Calculated properties

Crystal & Space group & Theory & Remark & ΔE$_{mix}$ vs. C2/m Nb$_{4}$Pt and C2/m Ta$_{4}$Pt [meV per atom] \\
\hline
TaNb3Pt & Cm & optB88-vdW & doubtful: it includes the strain energy of another functional's geometry & -4.958 \\